DFT results

Sr4MgIn [P4/mmm]; DFT (r2SCAN); unscreened plasma energy of free electrons: 3.02 eV; least unscreened plasma energy over polarisations: 1.95 eV; lowest plasmon: 8.92 eV; plasmonic quality −ε1/ε2 at 633 nm: 1.2; sunlight absorbed by an opaque piece: 36 %; daylight through a 10 nm film: 58 %
Y3Rh2In4 [P-6]; DFT (r2SCAN); energy of formation: -0.8 eV per atom
Hf2MoAl [P4/mmm]; DFT (r2SCAN); interband ε2 (0.5 eV): 38; interband ε2 (0.75 eV): 27; interband ε2 (1 eV): 20; interband ε2 (1.25 eV): 19; interband ε2 (1.5 eV): 19; interband ε2 (2 eV): 19
Li2TlLaO4 [I-42m]; DFT (r2SCAN); r2SCAN gap without the coupling: 2.34 eV